PBE+D3(BJ) predicts that the (1 1 0) surface plane of zinc blende gallium bismuthide (space group F-43m) (11.4-Å-thick slab) has a vacuum work function of 4.13 eV.
GGA-PBEsol gives the (100) surface of Ni2B (space group I4/mcm) (9.9 Å film) a vacuum work function of 4.25 eV.
RPBE predicts that the (110) surface of WGeSi (space group I4mm) (13.9 Å film) has a vacuum work function of 4.39 eV.
GGA-PBEsol predicts that the (0 0 1) surface plane of IrPd2NiGe2 (space group P-4m2) (6.4-Å-thick slab) has a vacuum work function of 4.74 eV.
GGA-PBE gives the (100) surface of Ta3Ga2 (space group P4/mbm) (3.4 Å film) a vacuum work function of 4.54 eV.
GGA-PBE predicts that the (010) surface of TaNbGa6 (space group C2/m) (3.8 Å film) has a vacuum work function of 4.23 eV.
r²SCAN+rVV10 gives the (010) surface of orthorhombic PtSi (space group Pnma) (3.6 Å film) a vacuum work function of 5.24 eV. Experimentally, PtSi (Pnma) has a work function of 5.4 eV (approximate mid-value of reported values).
GGA-PBEsol predicts that the (0001) surface of InCu3O2 (space group R-3m) (9.7 Å film) has a vacuum work function of 4.66 eV.
rVV10 predicts that the (10-10) surface plane of IrPd3 (space group P-3m1) (7.0-Å-thick slab) has a vacuum work function of 5.49 eV.
GGA-PBEsol predicts that the (11-20) surface of TiHfCN (space group R3m) (9.5 Å film) has a vacuum work function of 3.40 eV.
GGA-PBEsol predicts that the (1 1 1) surface plane of YSn3 (space group Pm-3m) (5.3-Å-thick slab) has a vacuum work function of 3.99 eV.
GGA-PBEsol gives the (110) surface of Heusler TiCo2Sn (space group Fm-3m) (6.4 Å film) a vacuum work function of 4.41 eV.
GGA-PBE predicts that the (0001) surface of trigonal Te (space group P3221) (17.9 Å film) has a vacuum work function of 4.95 eV. Experiment gives Te (P3121) a work function of 4.73 eV (approximate, photoelectric threshold).
rev-vdW-DF2 gives a two-dimensional crystal of PdPtSTe (space group R3m) (1-layer) (remark: doubtful) a vacuum work function of 5.79 eV.
GGA-PBEsol gives the (0001) surface plane of C40 niobium disilicide (11.0-Å-thick slab) a vacuum work function of 4.14 eV. Experiment gives NbSi2 (P6222) a work function of 4.18 eV (298 K).
GGA-PBEsol predicts that the (1 1 0) surface plane of δ′-dititanium nitride (4.4-Å-thick slab) has a vacuum work function of 3.32 eV.
GGA-PBE predicts that the (0 0 1) surface plane of B20 ruthenium monosilicide (11.8-Å-thick slab) has a vacuum work function of 4.65 eV.
r²SCAN gives the (0 0 1) surface plane of FeB (iron monoboride) (space group Cmcm) (4.4-Å-thick slab) a vacuum work function of 4.97 eV. In the lab, FeB (Pnma) shows a work function of 3.6 eV.
r²SCAN+rVV10 gives the (0 0 1) surface plane of rock salt zirconium mononitride (6.8-Å-thick slab) a vacuum work function of 2.16 eV. Measurements on ZrN (Fm-3m) find a work function of 3.9 eV.
LDA gives the (1 0 0) surface plane of löllingite (iron diarsenide) (5.2-Å-thick slab) a vacuum work function of 5.23 eV.
r²SCAN predicts that a (101)-cut slab of Th2Al (roughly 9 Å in thickness, outermost Al sites occupied by In) has a vacuum work function of 3.28 eV.
GGA-PBE predicts that the (1 0 0) surface plane of TiMoSi2 (space group Pmn21) (7.9-Å-thick slab) has a vacuum work function of 4.27 eV.
r²SCAN predicts that a (001)-cut slab of WSi2 (tungsten disilicide) (roughly 12 Å in thickness, outermost Si sites occupied by As) has a vacuum work function of 5.01 eV.
WC gives the (1 0 0) surface plane of FeB-type titanium monosilicide (space group Pnma) (12.9-Å-thick slab) a vacuum work function of 2.67 eV.
RPBE predicts that the (0 0 1) surface plane of orthorhombic nickel germanide (5.7-Å-thick slab) has a vacuum work function of 4.07 eV.
GGA-PBE predicts that the (010) surface of TaNb (space group Cmmm) (18.6 Å film) has a vacuum work function of 4.79 eV.
r²SCAN predicts that a (100)-cut slab of PdAg3 (roughly 10 Å in thickness, outermost Pd sites occupied by Mg) has a vacuum work function of 3.95 eV.
RPBE+U predicts that the (0 0 1) surface plane of Sr2CuO3 (distrontium cuprate) (space group Immm) (19.0-Å-thick slab) has a vacuum work function of 2.27 eV.
GGA-PBE gives the (0001) surface plane of hcp elemental silver (4.8-Å-thick slab) a vacuum work function of 4.55 eV. Experiment gives Ag (phase not stated) a work function of 4.1 eV (adjusted value, contact potential).
GGA-PBEsol gives the (0001) surface plane of rhombohedral antimony (space group R-3m) (18.4-Å-thick slab) a vacuum work function of 4.30 eV. Experiment gives Sb (rhombohedral, R-3m) a work function of 4.55 eV.
GGA-PBE predicts that the (0 0 1) surface plane of NbGe2 (niobium digermanide) (space group I4/mmm) (17.0-Å-thick slab) has a vacuum work function of 4.13 eV.
r²SCAN predicts that the (0001) surface plane of hcp manganese metal (space group P63/mmc) (16.1-Å-thick slab) (remark: doubtful) has a vacuum work function of 5.02 eV. As measured, Mn (I-43m) has a work function of 3.83 eV (recommended value).